[HSE06 hybrid DFT] polar Pca2₁ phase of ZrO2 with 3.12 cat.% Ta and N on 1.56% of anion sites, no applied stress, random alloy modelled by one Zr31TaO63N SQS, single-domain, axis convention: 1 the longest axis, 3 parallel to P on the fluorite-referenced branch (remark: not checked against measurements): elastic constant C44 = 90 GPa, elastic constant C55 = 83 GPa, elastic constant C66 = 122 GPa
[r2SCAN+rVV10] Hf0.5Zr0.5O2 in space group Pca2₁ (No. 29), (111) film, +1% biaxial strain, Hf16Zr16O64 SQS cell, single domain, axis 1 = long axis, axis 3 ∥ P (fluorite reference) (remark: not checked against measurements): elastic constant C44 = 90 GPa, elastic constant C55 = 87 GPa, elastic constant C66 = 127 GPa
[r2SCAN meta-GGA] ZrO2 (polar orthorhombic Pca2₁) doped with Y on 6.25% of the cation sublattice and charge-balanced by vacancies on 1.56% of O sites, (001) film, +2% biaxial strain, Zr30Y2O63 SQS cell, single domain, axis 1 = long axis, axis 3 ∥ P (fluorite reference) (remark: not checked against measurements): elastic constant C44 = 74 GPa, elastic constant C55 = 48 GPa, elastic constant C66 = 82 GPa
[HSE06 hybrid DFT] Hf0.5Zr0.5O2 (polar orthorhombic, Pca2_1) co-doped with Y on 3.12% and Ga on 3.12% of cation sites, with charge-compensating vacancies on 1.56% of the O sublattice, no applied stress, random alloy modelled by one Hf15Zr15YGaO63 SQS, single-domain, axis convention: 1 the longest axis, 3 parallel to P on the fluorite-referenced branch (remark: not checked against measurements): elastic constant C44 = 82 GPa, elastic constant C55 = 72 GPa, elastic constant C66 = 113 GPa
[r2SCAN meta-GGA] Y,Nb-codoped polar orthorhombic HfO2 (Pca2₁) with 6.25% Y and 6.25% Nb on the cation sites, (001) film, +2% biaxial strain, Hf28Y2Nb2O64 SQS cell, single domain, axis 1 = long axis, axis 3 ∥ P (fluorite reference) (remark: not checked against measurements): elastic constant C44 = 85 GPa, elastic constant C55 = 56 GPa, elastic constant C66 = 98 GPa
[DFT-LDA] ZrO2 (polar orthorhombic Pca2₁) doped with Er on 6.25% of the cation sublattice and charge-balanced by vacancies on 1.56% of O sites, no applied stress, random alloy modelled by one Zr30Er2O63 SQS, single-domain, axis convention: 1 the longest axis, 3 parallel to P on the fluorite-referenced branch (remark: not checked against measurements): elastic constant C44 = 80 GPa, elastic constant C55 = 80 GPa, elastic constant C66 = 115 GPa
[r2SCAN+rVV10] polar orthorhombic (Pca21) HfO2 with La on 12.5% of the cation sites and compensating vacancies on 3.12% of the O sites, (001) film at -2% biaxial strain, one quasi-random Hf28La4O62 cell, single domain, axis 1 the long one and 3 along the polarization as counted from fluorite (remark: not checked against measurements; the polar phase is strongly distorted): elastic constant C44 = 75 GPa, elastic constant C55 = 65 GPa, elastic constant C66 = 97 GPa
[r2SCAN meta-GGA] polar orthorhombic (Pca21) Hf0.5Zr0.5O2 with Sm on 12.5% of the cation sites and compensating vacancies on 3.12% of the O sites, stress-free, one quasi-random Hf14Zr14Sm4O62 cell, single domain, axis 1 the long one and 3 along the polarization as counted from fluorite (remark: not checked against measurements; the polar phase is strongly distorted): elastic constant C44 = 68 GPa, elastic constant C55 = 61 GPa, elastic constant C66 = 78 GPa
[r2SCAN+rVV10] polar orthorhombic (Pca21) ZrO2 with Si on 6.25% of the cation sites, (111) film at 0% biaxial strain, one quasi-random Zr30Si2O64 cell, single domain, axis 1 the long one and 3 along the polarization as counted from fluorite (remark: not checked against measurements): elastic constant C44 = 77 GPa, elastic constant C55 = 37 GPa, elastic constant C66 = 87 GPa
[r2SCAN+rVV10] HfO2 (polar orthorhombic Pca2₁) doped with La on 6.25% of the cation sublattice and charge-balanced by vacancies on 1.56% of O sites, (001) film, -1% biaxial strain, Hf30La2O63 SQS cell, single domain, axis 1 = long axis, axis 3 ∥ P (fluorite reference) (remark: not checked against measurements): elastic constant C44 = 94 GPa, elastic constant C55 = 91 GPa, elastic constant C66 = 129 GPa
[HSE06 hybrid DFT] Hf0.5Zr0.5O2 (polar orthorhombic Pca2₁) doped with In on 12.5% of the cation sublattice and charge-balanced by vacancies on 3.12% of O sites, no applied stress, random alloy modelled by one Hf14Zr14In4O62 SQS, single-domain, axis convention: 1 the longest axis, 3 parallel to P on the fluorite-referenced branch (remark: not checked against measurements): elastic constant C44 = 73 GPa, elastic constant C55 = 49 GPa, elastic constant C66 = 89 GPa
[r2SCAN meta-GGA] polar Pca2₁ phase of HfO2 with 3.12 cat.% Al and F on 1.56% of anion sites, no applied stress, random alloy modelled by one Hf31AlO63F SQS, single-domain, axis convention: 1 the longest axis, 3 parallel to P on the fluorite-referenced branch (remark: not checked against measurements): elastic constant C44 = 93 GPa, elastic constant C55 = 85 GPa, elastic constant C66 = 127 GPa
[DFT-LDA] ZrO2 in space group Pca2₁ (No. 29), ε_biax = -2%, (101) film, monodomain, axes: 1 long, 3 along P (P = 0 in fluorite) (remark: not checked against measurements): elastic constant C44 = 93 GPa, elastic constant C55 = 103 GPa, elastic constant C66 = 143 GPa
[DFT-LDA] ZrO2 (polar orthorhombic Pca2₁) doped with Ba on 6.25% of the cation sublattice and charge-balanced by vacancies on 3.12% of O sites, (111) film, -2% biaxial strain, Zr30Ba2O62 SQS cell, single domain, axis 1 = long axis, axis 3 ∥ P (fluorite reference) (remark: not checked against measurements): elastic constant C44 = 85 GPa, elastic constant C55 = 86 GPa, elastic constant C66 = 107 GPa
[r2SCAN meta-GGA] HfO2 (polar orthorhombic Pca2₁) doped with Ba on 6.25% of the cation sublattice and charge-balanced by vacancies on 3.12% of O sites, no applied stress, random alloy modelled by one Hf30Ba2O62 SQS, single-domain, axis convention: 1 the longest axis, 3 parallel to P on the fluorite-referenced branch (remark: not checked against measurements): elastic constant C44 = 90 GPa, elastic constant C55 = 76 GPa, elastic constant C66 = 105 GPa
[r2SCAN+rVV10] Hf0.5Zr0.5O2 (polar orthorhombic Pca2₁) doped with Sr on 6.25% of the cation sublattice and charge-balanced by vacancies on 3.12% of O sites, (001) film, 0% biaxial strain, Hf15Zr15Sr2O62 SQS cell, single domain, axis 1 = long axis, axis 3 ∥ P (fluorite reference) (remark: not checked against measurements): elastic constant C44 = 87 GPa, elastic constant C55 = 78 GPa, elastic constant C66 = 105 GPa
[r2SCAN+rVV10] o-ZrO2 (Pca2₁, polar) with 6.25% of O sites vacant and uncompensated, zero stress, Zr32O60 supercell, single domain, axis 1 ∥ long axis, axis 3 ∥ P (fluorite reference) (remark: not checked against measurements): elastic constant C44 = 86 GPa, elastic constant C55 = 90 GPa, elastic constant C66 = 126 GPa
[DFT-LDA] HfO2 (polar orthorhombic Pca2₁) doped with Y on 12.5% of the cation sublattice and charge-balanced by vacancies on 3.12% of O sites, (111) film, +2% biaxial strain, Hf28Y4O62 SQS cell, single domain, axis 1 = long axis, axis 3 ∥ P (fluorite reference) (remark: not checked against measurements; the polar phase is strongly distorted): elastic constant C44 = 71 GPa, elastic constant C55 = 58 GPa, elastic constant C66 = 88 GPa
[HSE06 hybrid DFT] HfO2 (polar orthorhombic Pca2₁) doped with Ca on 6.25% of the cation sublattice and charge-balanced by vacancies on 3.12% of O sites, no applied stress, random alloy modelled by one Hf30Ca2O62 SQS, single-domain, axis convention: 1 the longest axis, 3 parallel to P on the fluorite-referenced branch (remark: not checked against measurements): elastic constant C44 = 89 GPa, elastic constant C55 = 75 GPa, elastic constant C66 = 110 GPa
[HSE06 hybrid DFT] HfO2 (polar orthorhombic Pca2₁) doped with Bi on 12.5% of the cation sublattice and charge-balanced by vacancies on 3.12% of O sites, no applied stress, random alloy modelled by one Hf28Bi4O62 SQS, single-domain, axis convention: 1 the longest axis, 3 parallel to P on the fluorite-referenced branch (remark: not checked against measurements): elastic constant C44 = 84 GPa, elastic constant C55 = 53 GPa, elastic constant C66 = 99 GPa
[HSE06 hybrid DFT] Hf0.5Zr0.5O2 (polar orthorhombic Pca2₁) doped with Lu on 12.5% of the cation sublattice and charge-balanced by vacancies on 3.12% of O sites, no applied stress, random alloy modelled by one Hf14Zr14Lu4O62 SQS, single-domain, axis convention: 1 the longest axis, 3 parallel to P on the fluorite-referenced branch (remark: not checked against measurements): elastic constant C44 = 75 GPa, elastic constant C55 = 58 GPa, elastic constant C66 = 97 GPa
[r2SCAN+rVV10] ZrO2 (polar orthorhombic Pca2₁) doped with Er on 6.25% of the cation sublattice and charge-balanced by vacancies on 1.56% of O sites, (111) film, 0% biaxial strain, Zr30Er2O63 SQS cell, single domain, axis 1 = long axis, axis 3 ∥ P (fluorite reference) (remark: not checked against measurements): elastic constant C44 = 81 GPa, elastic constant C55 = 77 GPa, elastic constant C66 = 112 GPa
[DFT (PBEsol)] Al,V-codoped polar orthorhombic ZrO2 (Pca2₁) with 9.38% Al and 9.38% V on the cation sites, no applied stress, random alloy modelled by one Zr26Al3V3O64 SQS, single-domain, axis convention: 1 the longest axis, 3 parallel to P on the fluorite-referenced branch (remark: not checked against measurements): elastic constant C44 = 64 GPa, elastic constant C55 = 46 GPa, elastic constant C66 = 66 GPa
[DFT-LDA] polar orthorhombic (Pca21) ZrO2 with Sc on 6.25% of the cation sites and compensating vacancies on 1.56% of the O sites, (001) film at +1% biaxial strain, one quasi-random Zr30Sc2O63 cell, single domain, axis 1 the long one and 3 along the polarization as counted from fluorite (remark: not checked against measurements): elastic constant C44 = 79 GPa, elastic constant C55 = 80 GPa, elastic constant C66 = 110 GPa
[r2SCAN meta-GGA] Sc,Ta-codoped polar orthorhombic Hf0.5Zr0.5O2 (Pca2₁) with 3.12% Sc and 3.12% Ta on the cation sites, no applied stress, random alloy modelled by one Hf15Zr15ScTaO64 SQS, single-domain, axis convention: 1 the longest axis, 3 parallel to P on the fluorite-referenced branch (remark: not checked against measurements): elastic constant C44 = 91 GPa, elastic constant C55 = 87 GPa, elastic constant C66 = 128 GPa
[DFT (PBEsol)] polar Pca2₁ phase of ZrO2 with 12.5 cat.% Sc and F on 6.25% of anion sites, no applied stress, random alloy modelled by one Zr28Sc4O60F4 SQS, single-domain, axis convention: 1 the longest axis, 3 parallel to P on the fluorite-referenced branch (remark: not checked against measurements): elastic constant C44 = 77 GPa, elastic constant C55 = 80 GPa, elastic constant C66 = 110 GPa
[DFT (PBEsol)] polar o-Hf0.5Zr0.5O2 with 25% of the cations replaced by Ce, no applied stress, random alloy modelled by one Hf12Zr12Ce8O64 SQS, single-domain, axis convention: 1 the longest axis, 3 parallel to P on the fluorite-referenced branch (remark: not checked against measurements): elastic constant C44 = 70 GPa, elastic constant C55 = 65 GPa, elastic constant C66 = 92 GPa
[DFT (PBEsol)] ZrO2 (polar orthorhombic, Pca2_1) co-doped with Y on 6.25% and Ga on 6.25% of cation sites, with charge-compensating vacancies on 3.12% of the O sublattice, no applied stress, random alloy modelled by one Zr28Y2Ga2O62 SQS, single-domain, axis convention: 1 the longest axis, 3 parallel to P on the fluorite-referenced branch (remark: not checked against measurements): elastic constant C44 = 62 GPa, elastic constant C55 = 56 GPa, elastic constant C66 = 90 GPa
[DFT (PBEsol)] ZrO2 (polar orthorhombic Pca2₁) doped with Al on 6.25% of the cation sublattice and charge-balanced by vacancies on 1.56% of O sites, (001) film, +1% biaxial strain, Zr30Al2O63 SQS cell, single domain, axis 1 = long axis, axis 3 ∥ P (fluorite reference) (remark: not checked against measurements): elastic constant C44 = 62 GPa, elastic constant C55 = 44 GPa, elastic constant C66 = 78 GPa
[DFT-LDA] ZrO2 (polar orthorhombic Pca2₁) doped with Co on 3.12% of the cation sublattice and charge-balanced by vacancies on 1.56% of O sites, no applied stress, random alloy modelled by one Zr31CoO63 SQS, single-domain, axis convention: 1 the longest axis, 3 parallel to P on the fluorite-referenced branch (remark: not checked against measurements; the gap is narrow, which makes responses unsure): elastic constant C44 = 79 GPa, elastic constant C55 = 80 GPa, elastic constant C66 = 118 GPa
[r2SCAN+rVV10] ZrO2 in its polar orthorhombic Pca2₁ form with Ce replacing 12.5% of the cations, the dopants placed on neighbouring sites, zero stress, Zr28Ce4O64 supercell, single domain, axis 1 ∥ long axis, axis 3 ∥ P (fluorite reference) (remark: not checked against measurements): elastic constant C44 = 81 GPa, elastic constant C55 = 78 GPa, elastic constant C66 = 111 GPa
[r2SCAN meta-GGA] Hf0.5Zr0.5O2 (polar orthorhombic Pca2₁) doped with Mg on 3.12% of the cation sublattice and charge-balanced by vacancies on 1.56% of O sites, (111) film, -3% biaxial strain, Zr16Hf15MgO63 SQS cell, single domain, axis 1 = long axis, axis 3 ∥ P (fluorite reference) (remark: not checked against measurements): elastic constant C44 = 86 GPa, elastic constant C55 = 88 GPa, elastic constant C66 = 124 GPa